Calculations on C$_{12}$H$_{20}$MgN$_2$ (P$\bar{1}$, No. 2) with r2SCAN+rVV10 yield an E$_{form}$ of -0.1 eV per atom.
With r2SCAN+U, we obtain for NiMn4O8 (C2/m) an E$_{form}$ of -1.7 eV per atom.
Calculations on Sr$_2$Rh$_2$Al (C2/c, No. 15) with r2SCAN meta-GGA yield an E$_{form}$ of -0.5 eV per atom.
Calculations on ScTa$_2$B$_6$ (P6/mmm, No. 191) with r2SCAN meta-GGA yield an E$_{form}$ of -0.9 eV per atom.
With r2SCAN meta-GGA, we obtain for CuCrVS$_4$ (Imma, No. 74) an E$_{form}$ of -0.9 eV per atom.
Calculations on Ag$_5$Mn$_2$Cl$_{12}$ (C2/m, No. 12) with r2SCAN+U yield an E$_{form}$ of -0.9 eV per atom.
With r2SCAN meta-GGA, we obtain for CrRhAl$_2$ (Fm$\bar{3}$m, No. 225) an E$_{form}$ of -0.7 eV per atom.
Calculations on CuNiPt2O6 (Cmmm) with r2SCAN+U yield an E$_{form}$ of -0.8 eV per atom.
With r2SCAN meta-GGA, we obtain for Rb$_5$ThO$_5$ (C2/m, No. 12) an E$_{form}$ of -1.9 eV per atom.
Calculations on Sc$_4$Ni$_3$Si (Pmm2, No. 25) with r2SCAN meta-GGA yield an E$_{form}$ of -0.6 eV per atom.
With r2SCAN meta-GGA, we obtain for Ac$_3$NpN$_4$ (Pmn2$_1$, No. 31) an E$_{form}$ of -1.4 eV per atom.
Calculations on VO(AsO$_4$) (Cc, No. 9) with r2SCAN meta-GGA yield an E$_{form}$ of -1.9 eV per atom.
With r2SCAN meta-GGA, we obtain for Cr$_2$Ni$_9$Zn (P4/mmm, No. 123) an E$_{form}$ of 0.0 eV per atom.
With r2SCAN meta-GGA, we obtain for Au8In2Ge (Immm) an E$_{form}$ of 0.0 eV per atom.
Calculations on Ca$_4$AuAl (P2$_1$/m, No. 11) with r2SCAN meta-GGA yield an E$_{form}$ of -0.4 eV per atom.
Calculations on Li2Cu2TiTe4 (C2/m) with r2SCAN+rVV10 yield an E$_{form}$ of -0.6 eV per atom.
Calculations on Sr$_6$ZnBi$_2$ (P$\bar{6}$2m, No. 189) with r2SCAN+rVV10 yield an E$_{form}$ of -0.6 eV per atom.
With r2SCAN meta-GGA, we obtain for Ti$_3$Cu$_3$Ga$_2$ (Pmmm, No. 47) an E$_{form}$ of -0.3 eV per atom.
Calculations on Sc$_2$Co$_6$B (I4/mmm, No. 139) with r2SCAN meta-GGA yield an E$_{form}$ of -0.2 eV per atom.
Calculations on Ba$_2$AgIn$_4$Sn$_3$ (P$\bar{4}$m2, No. 115) with r2SCAN meta-GGA yield an E$_{form}$ of -0.4 eV per atom.
Calculations on BaAgScSe$_3$ (Pnma, No. 62) with r2SCAN+rVV10 yield an E$_{form}$ of -1.7 eV per atom.
With r2SCAN+rVV10, we obtain for C$_{26}$H$_{18}$I$_2$N$_2$Pd (P$\bar{1}$, No. 2) an E$_{form}$ of 0.0 eV per atom.
With r2SCAN+U, we obtain for NiP4O12 (C2/c) an E$_{form}$ of -2.0 eV per atom.
With r2SCAN meta-GGA, we obtain for Li$_3$ScF$_6$ (P$\bar{3}$c1, No. 165) an E$_{form}$ of -3.6 eV per atom.
With r2SCAN+rVV10, we obtain for NaLi$_2$TaSe$_4$ (P$\bar{4}$2m, No. 111) an E$_{form}$ of -1.1 eV per atom.
Calculations on C$_{14}$H$_{10}$Cl$_4$FeO$_2$S$_7$ (P$\bar{1}$, No. 2) with r2SCAN+rVV10 yield an E$_{form}$ of -0.2 eV per atom.
Calculations on AgMnScBr$_6$ (P$\bar{3}$1c, No. 163) with r2SCAN+U+rVV10 yield an E$_{form}$ of -1.4 eV per atom.
Calculations on Ta$_2$MnRu (Fm$\bar{3}$m, No. 225) with r2SCAN meta-GGA yield an E$_{form}$ of -0.2 eV per atom.
Calculations on LaRh2Al2 (I4/mmm) with r2SCAN meta-GGA yield an E$_{form}$ of -0.9 eV per atom.
With r2SCAN meta-GGA, we obtain for Ag$_2$Ga$_8$Al (C2/m, No. 12) an E$_{form}$ of 0.1 eV per atom.
Calculations on HfReSi$_2$ (Pbam, No. 55) with r2SCAN meta-GGA yield an E$_{form}$ of -0.6 eV per atom.
Calculations on K$_3$YAc$_2$Se$_6$ (C2/m, No. 12) with r2SCAN+rVV10 yield an E$_{form}$ of -2.1 eV per atom.